Computed values

Within rSCAN, monoclinic Cu2MnSiS3Se (Cm) (at 7.5 GPa) is found to have a net moment of 0.62 μB/atom.
Within rev-vdW-DF2, monoclinic Bi2Sb4SeTe8 (Cm) (+3.6% biaxial strain in the (001) plane) is found to have an energy relative to the unstrained cell of 15.51 meV/atom and a mean in-plane stress, positive in tension of 2.019 GPa.
Within HISS, delafossite PtCoO2 is found to have a volume of 10.1 Å³/atom.
Within PET-OMAD-S+D3(BJ) (machine-learned potential), Sr2GaP2O8F2 (P21/c) (+1.5% biaxial strain in the (001) plane, other dimensions held) is found to have an energy relative to the unstrained cell of 3.424 meV/atom and a mean in-plane stress, positive in tension of 2.804 GPa.
Within r²SCAN, orthorhombic VRuIrSi3 (Pmm2) is found to have a density of 7.771 g/cm³, a mean distance to the nearest neighbour of 2.445 Å, a lattice constant a of 3.933 Å, a lattice constant b of 3.993 Å, a lattice constant c of 5.831 Å and a mean distance from the Ir site to its 8 nearest neighbours of 2.471 Å.
orthorhombic Rh3Co5 (Pmm2) was studied in BEEF-vdW, where its density of states within about 0.2 eV of the Fermi level equals 1.155 states/eV per atom, its spin polarisation near the Fermi level equals -12.49 % and its largest spin moment on one atom equals 1.793 μB.
Within r²SCAN, monoclinic La2Pd2Au3 (C2/m) (+1.5% biaxial strain in the (010) plane) is found to have a density of states within about 0.2 eV of the Fermi level of 0.413 states/eV per atom, an energy relative to the unstrained cell of 2.627 meV/atom and a mean in-plane stress, positive in tension of 1.274 GPa.
Within r²SCAN, orthorhombic TiSi (Cmmm) (+1.5% uniaxial strain along [001]) is found to have a longest distance from Si to its first shell of neighbours of 2.820 Å and a mean transverse strain of -0.522 %.
tetragonal Pt4Co4Ge (I4/mmm) was studied in r²SCAN, where its bulk modulus equals 204 GPa.
Zr8In4Cd3Ga (I4/mmm) (-0.5% uniaxial strain along [001]) was studied in GGA-PBEsol, where its volume equals 20.6 Å³/atom.
orthorhombic ZrB (Pnma) was studied in r²SCAN, where its elastic Debye temperature equals 662.5 K.
Within MACE-MPA-0 (machine-learned potential), Ag2CoSnS4 (I-4) (+1% biaxial strain in the (001) plane) is found to have an energy relative to the unstrained cell of 0.607 meV/atom and a mean in-plane stress, positive in tension of 0.425 GPa.
Within SevenNet-0 (machine-learned potential), monoclinic ordered Ba0.5Sr2.5Au2Zn2As4 (C2/m) (at 1.5 GPa) is found to have a volume of 24.4 Å³/atom.
Within evGW@r²SCAN, tetragonal Mg2ZnSe2Te (I-4m2) is found to have a calculated band gap of 3.46 eV.
Within EAM (force field), orthorhombic Pt5Ni3 (Cmmm) is found to have a shear modulus (Hill average) of 62.35 GPa, a Young's modulus (Hill average) of 171.8 GPa, a Poisson's ratio (Hill average) of 0.378, a longitudinal speed of sound in a polycrystal of 4.195 km/s, a transverse speed of sound in a polycrystal of 1.860 km/s and an elastic Debye temperature of 264.0 K.
Within r²SCAN, orthorhombic SrAl2O4 (Ama2) is found to have a mean electron mass of 0.46 m_e.